First-principles data

With r2SCAN+rVV10 with HSE06 band edges, we obtain for interstitial sodium (Naᵢ) in SmNa₃Br₆ in R-3, no. 148 (remark: further charges may be stable) a zero-phonon energy for hole capture at a centre of charge 0 of 4.45 eV, a relaxation energy E_rel (hole capture, initial charge 0) of 0.67 eV, an average phonon energy for hole capture in charge state 0 of 21 meV, a HR factor S, lower limit (h⁺ capture, charge state 0) of 31.6, a crossing-point barrier for nonradiative multiphonon hole capture by the center in charge state 0 of 5.30 eV and a peak emission energy Eem for hole capture at charge 0 (if radiative) of 3.77 eV.
Calculations on a dilute Cu solute in SrIn4 in I4/mmm with DFT (r2SCAN) (remark: it replaces In; with a chemical potential of -0.09 eV for the replaced atom) yield an impurity solution energy relative to its pure element of -0.04 eV.
Calculations on the (211) surface of Er5Mg24 in I-43m (ending in Mg over 2 Mg and 2 Mg) with DFT (r2SCAN) yield an electron work function of 3.59 eV.
Calculations on an oxygen monovacancy (V_O) in Mg₂SeO₃F₂ in Pnma, no. 62 (4c site (0.16, 0.25, 0.1)) with hybrid DFT (HSE06) yield an E(2+/+) - E_VBM of 1.87 eV, an E_CBM - E(2+/+) of 4.93 eV, an E(+/0) - E_VBM of 2.62 eV and an E_CBM - E(+/0) of 4.19 eV.
Calculations on a (11-1) slab of dipotassium hexachlororuthenate in C2/m, no. 12 (outermost layer KCl₂, subsurface Cl) with r2SCAN+rVV10 yield an out-of-plane displacement of outer chlorine atoms (positive away from the slab centre) of 0.02 angstrom and an out-of-plane displacement of outer potassium atoms (positive away from the slab centre) of -0.25 angstrom.
With hybrid DFT (HSE06), we obtain for the (111) surface of AlCr5Se8 in F-43m (ending in half a plane of Cr over Al, from the bulk band edges) an electron affinity (EA) of 4.34 eV.
With r2SCAN+U, we obtain for a neutral manganese monovacancy (V_Mn) in indium manganite in P6₃/mmc, no. 194 (Mn-rich chemical potentials) (remark: Another defect let the crystal relax to a form that is 6 meV per atom lower, so the crystal is unstable at 0 K, and these numbers are for the undistorted form) an E_f of 6.60 eV.
With r2SCAN+rVV10 with HSE06 band edges, we obtain for selenium at the antimony position (Se_Sb) in Al₂Ca₅Sb₆ in Pbam, no. 55 (Wyck. 4h, x/a = 0.16, y/b = 0.09, z/c = 0.5, allowed chemical potentials that minimize the defect's E_f) (remark: further charges may be stable) an E_form at the VBM (q = +1) of 0.69 eV and an E_form at the VBM (q = -1) of 2.03 eV.
With hybrid DFT (HSE06), we obtain for a selenium monovacancy (V_Se) in Sn₂SrBaSe₄ in P2/m, no. 10 (Wyckoff position 2n (0.26, 0.5, 0.26)) (remark: further charges may be stable; By its imaginary polar vibration the perfect crystal would distort at 0 K, and these numbers are for the undistorted form) an E(2+/0) - E_VBM of 1.08 eV and an E_CBM - E(2+/0) of 0.47 eV.
With r2SCAN+rVV10 with HSE06 band edges, we obtain for antisite niobium on the copper sublattice (Nb_Cu) in VNbCu₆Te₈ in P-42m, no. 111 (at (0.5, 0, 0), Wyckoff 2e, for the growth condition that minimizes the defect's E_f) (remark: further charges may be stable) a formation energy with the Fermi level at midgap of 2.74 eV.
Calculations on a chemically disordered alloy of BaMoₓZr₁₋ₓO₃ (x = 0.25) in Pm-3m, no. 221 with hybrid DFT (HSE06) yield a calculated Eg of 1.25 eV.
With hybrid DFT (HSE06), we obtain for a silicon monovacancy (V_Si) in Zn₂BaSi₂O₇ in Cmcm, no. 63 an E(2-/4-) - E_VBM of 3.86 eV and an E_CBM - E(2-/4-) of 1.41 eV.
Calculations on the (101) surface of BaAl2Ge2 in Pnma (ending in Ge over Al (out of BaAl) and BaAl) with DFT (r2SCAN) yield an electron work function of 4.38 eV.
Calculations on NiFeP in P-62m, no. 189 with DFT (r2SCAN) yield a net magnetization of 0.00 μB/atom.
Calculations on nitrogen at the sulfur position (N_S) in Al₅As₃S₃ in Pmm2, no. 25 (Wyck. 2h, x/a = 0.5, y/b = 0.34, z/c = 0.27, allowed chemical potentials that minimize the defect's E_f) with r2SCAN with HSE06 band edges (remark: further charges may be stable) yield a formation energy with the Fermi level at midgap of 1.67 eV.
With hybrid DFT (HSE06), we obtain for a (111) slab of NiLaSb in F-43m, no. 216 (outermost layer La, subsurface Ni, from the bulk band edges) a valence band maximum below the vacuum level of 2.80 eV.